First-principles data

HSE06 run on C-type lanthanum sesquioxide, nitrogen substituting for oxygen (remark: this charge state isn't settled) finished: shortest N–La separation, defect charge 0 = 2.45 Å, nitrogen displacement from the lattice site in the 0 charge state = 0.07 Å, shortest N–La separation, defect charge -1 = 2.37 Å, nitrogen displacement from the lattice site in the -1 charge state = 0.01 Å